DFT results

We ran HSE12 on a (100) surface slab of YCo₂BGe (with a thickness of about 7 Å, orientation given in the ordered crystal's own axes) and found that its density of states within about 0.2 eV of the Fermi level is 0.284 states/eV per atom.
We ran HSE06 hybrid DFT on rhombohedral AuInBi (#166) and found that its density of states within about 0.2 eV of the Fermi level is 0.317 states/eV per atom.